{"compound": "Σ3(111) CSL boundary in Cu hosting hydrogen in interstitial void no. 2", "method": "PET-MAD (a learned potential)", "per-defect segregation energy [eV]": 0.0464, "γ_GB [J m-2]": 0.161, "volume expansion per unit boundary area [Å]": 0.586}
{"compound": "a Σ3(111) grain boundary in Mo with S in hole 1 and S in hole 3 and its roomy atom taken out", "method": "PET-MAD (a learned potential)", "per-defect segregation energy [eV]": -2.18, "γ_GB [J m-2]": -1.81, "volume expansion per unit boundary area [Å]": 2.06}
{"compound": "a Σ13(510) grain boundary in W with Si in hole 1 and its roomy atom taken out", "method": "PET-MAD (a learned potential)", "per-defect segregation energy [eV]": -1.64, "volume expansion per unit boundary area [Å]": 1.22}
{"compound": "a Σ11(113) grain boundary in Ir with H in hole 1 and H in hole 2 and Si for its tight atom", "method": "DFT (r2SCAN)", "per-defect segregation energy [eV]": -0.433, "γ_GB [J m-2]": -1.10, "volume expansion per unit boundary area [Å]": 1.81}
{"compound": "(10-12) boundary between ruthenium grains with interstitial carbon impurities in cavities 1 and 3", "method": "PET-MAD (a learned potential)", "per-defect segregation energy [eV]": -0.408, "γ_GB [J m-2]": -0.0232, "volume expansion per unit boundary area [Å]": 0.758}
{"compound": "Mo Σ5(310) GB + V_Mo (loose site)", "method": "PET-MAD (a learned potential)", "per-defect segregation energy [eV]": -2.64, "γ_GB [J m-2]": 1.64, "volume expansion per unit boundary area [Å]": 0.205}
{"compound": "Σ = 3 (112) boundary in iridium with P_Ir at the site of small free volume", "method": "PET-MAD (a learned potential)", "per-defect segregation energy [eV]": -0.342, "volume expansion per unit boundary area [Å]": 1.00}
{"compound": "Σ13(320) Ir grain boundary with Cl at interstitial site 1", "method": "PET-MAD (a learned potential)", "per-defect segregation energy [eV]": -2.42, "volume expansion per unit boundary area [Å]": 1.03}
{"compound": "a Σ11(113) grain boundary in Mo with C in hole 1 and S in hole 3 and its roomy atom taken out", "method": "DFT (r2SCAN)", "per-defect segregation energy [eV]": -1.15, "γ_GB [J m-2]": 1.84, "volume expansion per unit boundary area [Å]": 1.09, "specific GB resistivity γ [fΩ m²]": 1.033}
{"compound": "(10-12) GB in Ru modeled in a cell enlarged by a factor of 2 with S substituting for Ru at the site of small Voronoi volume", "method": "PET-MAD (a learned potential)", "per-defect segregation energy [eV]": -0.67, "γ_GB [J m-2]": 0.426, "volume expansion per unit boundary area [Å]": 0.378}
{"compound": "Σ27(115) grain boundary in Cu with S for its tight atom, in a 2-fold cell", "method": "r²SCAN (on a learned potential's structure, mesh ang: 32)", "per-defect segregation energy [eV]": -0.362}
{"compound": "Cu Σ11(113) grain boundary with H at interstitial site 1 and B substituted at the loose site", "method": "PET-MAD (a learned potential)", "per-defect segregation energy [eV]": -0.409, "γ_GB [J m-2]": -0.895, "volume expansion per unit boundary area [Å]": 1.22}
{"compound": "a Σ17(530) grain boundary in Co, second form, with S in hole 1 and B in hole 2", "method": "PET-OMATPES (a learned potential)", "per-defect segregation energy [eV]": -2.31, "γ_GB [J m-2]": -0.569, "volume expansion per unit boundary area [Å]": 0.530}
{"compound": "Si-doped Σ13(134) Rh grain boundary (interstitial positions 1 and 2 both occupied)", "method": "PET-MAD (a learned potential)", "per-defect segregation energy [eV]": -1.49, "volume expansion per unit boundary area [Å]": 0.742}
{"compound": "Σ3(111) CSL boundary in W hosting carbon in interstitial void no. 1", "method": "DFT (r2SCAN)", "per-defect segregation energy [eV]": -2.68, "γ_GB [J m-2]": 0.15, "volume expansion per unit boundary area [Å]": 0.428, "specific GB resistivity γ [fΩ m²]": 1.865}
{"compound": "Σ3(112) CSL boundary in Mo hosting carbon in interstitial void no. 1", "method": "PET-MAD (a learned potential)", "per-defect segregation energy [eV]": -1.33, "γ_GB [J m-2]": -1.17, "volume expansion per unit boundary area [Å]": 0.457}
{"compound": "a Σ17(410) grain boundary in Mo with O in hole 1", "method": "PET-MAD (a learned potential)", "per-defect segregation energy [eV]": -3.04, "γ_GB [J m-2]": 0.66, "volume expansion per unit boundary area [Å]": 0.314}
{"compound": "Σ5 twist (100) grain boundary in Cu with its tight atom taken out, in a 2-fold cell", "method": "PET-MAD (a learned potential)", "per-defect segregation energy [eV]": -0.0734, "γ_GB [J m-2]": 1.09, "volume expansion per unit boundary area [Å]": 0.395}
{"compound": "a Σ7(123) grain boundary in W with F in hole 3", "method": "PET-MAD (a learned potential)", "per-defect segregation energy [eV]": -4.16, "volume expansion per unit boundary area [Å]": 0.744}
{"compound": "Σ19(116) grain boundary in Ir with its tight atom taken out", "method": "PET-MAD (a learned potential)", "per-defect segregation energy [eV]": -1.35, "γ_GB [J m-2]": 1.63, "volume expansion per unit boundary area [Å]": 0.305}
{"compound": "3-fold supercell of the (10-12) grain boundary in ruthenium containing a monovacancy at the expanded site", "method": "PET-MAD (a learned potential)", "per-defect segregation energy [eV]": 0.0955, "γ_GB [J m-2]": 1.48, "volume expansion per unit boundary area [Å]": 0.330}
{"compound": "O-doped Ru (11-22) GB (interstitial site 2)", "method": "PET-MAD (a learned potential)", "per-defect segregation energy [eV]": -0.202, "γ_GB [J m-2]": 0.399, "volume expansion per unit boundary area [Å]": 0.434}
{"compound": "a Σ9(221) grain boundary in Cu with P for its tight atom", "method": "PET-MAD (a learned potential)", "per-defect segregation energy [eV]": 0.185, "volume expansion per unit boundary area [Å]": 0.862}
{"compound": "a Σ11(113) grain boundary in Cu with C in hole 2 and C for its roomy atom, in a 4-fold cell", "method": "PET-MAD (a learned potential)", "per-defect segregation energy [eV]": -0.671, "γ_GB [J m-2]": -0.164, "volume expansion per unit boundary area [Å]": 0.451}
{"compound": "a Σ13(134) grain boundary in Cu with S in hole 1 and C in hole 2 and O for its roomy atom", "method": "PET-MAD (a learned potential)", "per-defect segregation energy [eV]": -0.727, "γ_GB [J m-2]": -0.16, "volume expansion per unit boundary area [Å]": 1.22}
{"compound": "W Σ7(123) GB with interstitial O at site 2", "method": "PET-MAD (a learned potential)", "per-defect segregation energy [eV]": -3.47, "volume expansion per unit boundary area [Å]": 0.459}
{"compound": "(10-11) grain boundary in ruthenium modeled in a 2-fold cell with C occupying void 1 and S replacing the host atom at the spacious site", "method": "DFT (r2SCAN)", "per-defect segregation energy [eV]": -0.647, "volume expansion per unit boundary area [Å]": 0.845, "specific GB resistivity γ [fΩ m²]": 0.7679}
{"compound": "rhodium Σ11(113) boundary hosting phosphorus in interstitial void no. 1", "method": "PET-MAD (a learned potential)", "per-defect segregation energy [eV]": -1.09, "γ_GB [J m-2]": -1.03, "volume expansion per unit boundary area [Å]": 1.01}
{"compound": "second variant of the Σ17(530) grain boundary in tungsten with boron occupying interstice 1 and carbon occupying interstice 2", "method": "PET-MAD (a learned potential)", "per-defect segregation energy [eV]": -3.42, "γ_GB [J m-2]": -1.17, "volume expansion per unit boundary area [Å]": 0.485}
{"compound": "a Σ3(112) grain boundary in Mo with O in hole 2 and S for its tight atom, in a 2-fold cell", "method": "PET-MAD (a learned potential)", "per-defect segregation energy [eV]": -1.39, "γ_GB [J m-2]": -1.24, "volume expansion per unit boundary area [Å]": 0.864}